Q: What does PBEsol on HSE06 bands + spin-orbit coupling give for In2GaAlN4 in P-42m (-1% biaxial strain in the (001) plane)?
A: The spherically averaged electron mobility μn (300 K) is 1421 cm² V⁻¹ s⁻¹, the average electron mobility in the strained plane at 300 K is 1448 cm² V⁻¹ s⁻¹, the electron mobility perpendicular to the strained plane at 300 K is 1368 cm² V⁻¹ s⁻¹, the direction-averaged hole drift mobility at 300 K is 63.29 cm² V⁻¹ s⁻¹, the in-plane averaged hole mobility μh (strained plane, T = 300 K) is 65.81 cm² V⁻¹ s⁻¹ and the hole mobility μh normal to the plane of strain at 300 K is 58.27 cm² V⁻¹ s⁻¹.

Task: estimate the PBEsol on HSE06 bands + spin-orbit coupling result for chalcopyrite ZnSnP2 (at a pressure of 1 GPa).
Answer: spherically averaged electron mobility μn (300 K) 3719 cm² V⁻¹ s⁻¹, electron mobility (⊥ c, 300 K) 3850 cm² V⁻¹ s⁻¹, c-axis electron mobility at 300 K 3458 cm² V⁻¹ s⁻¹, direction-averaged hole drift mobility at 300 K 263.6 cm² V⁻¹ s⁻¹, basal-plane hole mobility at 300 K 269.2 cm² V⁻¹ s⁻¹ and mobility of holes in the c direction at 300 K 252.5 cm² V⁻¹ s⁻¹
Experimentally, ZnSnP2 (chalcopyrite, I-42d) at ambient pressure has a hole mobility of 55 cm²/(V s).

Task: estimate the PBEsol on HSE06 bands + spin-orbit coupling result for chalcopyrite Ga0.5Al0.5P.
Answer: spherically averaged electron mobility μn (300 K) 342.0 cm² V⁻¹ s⁻¹, electron mobility (⊥ c, 300 K) 358.2 cm² V⁻¹ s⁻¹ and c-axis electron mobility at 300 K 309.7 cm² V⁻¹ s⁻¹

Q: What does PBEsol on HSE06 bands + spin-orbit coupling give for CsZnAs in P-6m2?
A: The spherically averaged electron mobility μn (300 K) is 861.9 cm² V⁻¹ s⁻¹, the electron mobility (⊥ c, 300 K) is 1092 cm² V⁻¹ s⁻¹, the c-axis electron mobility at 300 K is 402.2 cm² V⁻¹ s⁻¹, the direction-averaged hole drift mobility at 300 K is 114.2 cm² V⁻¹ s⁻¹, the basal-plane hole mobility at 300 K is 167.6 cm² V⁻¹ s⁻¹ and the mobility of holes in the c direction at 300 K is 7.216 cm² V⁻¹ s⁻¹.

Q: What does PBEsol on HSE06 bands + spin-orbit coupling give for Y2ScInN4 in #139 (at a pressure of 3 GPa)?
A: The spherically averaged electron mobility μn (300 K) is 513.1 cm² V⁻¹ s⁻¹, the electron mobility (⊥ c, 300 K) is 427.8 cm² V⁻¹ s⁻¹, the c-axis electron mobility at 300 K is 683.6 cm² V⁻¹ s⁻¹, the direction-averaged hole drift mobility at 300 K is 91.78 cm² V⁻¹ s⁻¹, the basal-plane hole mobility at 300 K is 128.1 cm² V⁻¹ s⁻¹ and the mobility of holes in the c direction at 300 K is 19.14 cm² V⁻¹ s⁻¹.

Task: estimate the PBEsol on HSE06 bands + spin-orbit coupling result for AlBN2 in R3m (+0.75% shear strain between [1-100] and [0001]).
Answer: spherically averaged electron mobility μn (300 K) 253.9 cm² V⁻¹ s⁻¹

Q: What does PBEsol on HSE06 bands + spin-orbit coupling give for Ga2S3 in Imm2?
A: The spherically averaged electron mobility μn (300 K) is 225.8 cm² V⁻¹ s⁻¹ and the direction-averaged hole drift mobility at 300 K is 12.95 cm² V⁻¹ s⁻¹.
Experiment gives Ga2S3 (β, hexagonal, P63mc) an electron mobility of 28 cm²/(V s).

Task: estimate the PBEsol on HSE06 bands + spin-orbit coupling result for ScInGaN3 in #156 (uniaxial strain ε = -0.75% along [0001]).
Answer: spherically averaged electron mobility μn (300 K) 302.7 cm² V⁻¹ s⁻¹, longitudinal electron mobility (parallel to stress, 300 K) 325.2 cm² V⁻¹ s⁻¹, mean electron mobility transverse to the applied stress at 300 K 291.4 cm² V⁻¹ s⁻¹, direction-averaged hole drift mobility at 300 K 76.29 cm² V⁻¹ s⁻¹, hole mobility along the stress direction at 300 K 105.1 cm² V⁻¹ s⁻¹ and μp (⊥ stress, avg., 300 K) 61.90 cm² V⁻¹ s⁻¹